Simulation summary

LDA gives a (10-10)-oriented surface of trigonal MnZnTe2 (manganese zinc telluride) (P-3m1) (10.7 Å thick film) a work function of 5.05 eV.
r²SCAN gives Cd replacing Al (CdAl) in B3 aluminum monophosphide (site fraction 1/16) a calculated largest spacing between adjacent energy levels near the Fermi level of 1.842 eV and a calculated HOMO-LUMO gap of 0.000 eV. Experimentally, undoped AlP (cubic, F-43m) has a band gap of 2.4 eV (298 K).
GGA-PBEsol predicts that a neutral N-site vacancy (VN) (next to 4 In and 2 Sc) in monoclinic Sc3In2AlN6 (scandium indium aluminum nitride) (Cm) (supercell of 36 atoms) has an average outward movement of the atoms coordinating the defect site of -0.001 Å and a largest displacement of a host atom of 0.099 Å.
GGA-PBEsol gives the (110) surface of half-Heusler MgCuBi (F-43m) (6.7 Å film) a surface energy of 0.75 J m⁻².